First-principles data

* bare amorphous InGaZnO4, Cl atom (bonded to Al) of intact adsorbed AlCl3, coverage 0.86 per nm²: r2SCAN on r2SCAN+rVV10 geometries (remark: one small patch, and a learned potential made the glass) Q_Bader of Cl (ground state) -0.78 e, atoms-in-molecules (AIM) charge on Cl with the core vacancy present and its charge counted 0.02 e, extra electrons in the adsorbate's Bader volumes with the core hole relative to the ground state (overestimate of charge transfer) 0.16
* transition state of the gas-phase reaction Ru(C2H5)Cp(CO)2 + Si(OH)4 → Ru(OSi(OH)3)(C2H5)(CO)2 + CpH, singlet path; second reactant: a molecular model of a silanol, in a model with no Si-H; surface modeled: silica: ωB97X-D3(BJ) (remark: another of the model's groups binds in the highest saddle, which may lie too low) r(H–C) for the bond being formed 1.41 angstrom, forming-bond H-C Mayer BO 0.48
* pristine W(110), MoCl5 adsorbed on a full inhibitor layer of bis(dimethylamino)dimethylsilane (bound by SiMe2(NMe2)2 → SiC4H12N* + C2H6N*; 1.3 per nm²), 1.48 nm² cell, gas at 10 Pa: transition-state theory on rev-vdW-DF2//r2SCAN+rVV10 (remark: not checked against measurements; the adsorbed precursor is ionized, so this holds only at about one per cell; with estimated vibrations) log10 θ_mol,eq (fractional, non-reactive) at 400 °C -1.6
* amorphous In-Ga-Zn-O (In:Ga:Zn = 1:3:6), O atom (bonded to 1 Ga and 2 Zn at 1.80 to 1.88 Å), defect-free, quenched sample 3: r2SCAN meta-GGA (remark: such values missed their lab check; a learned potential made the glass) ¹⁷O quadrupole coupling constant (C_Q) 4.98 MHz, η (EFG) 0.53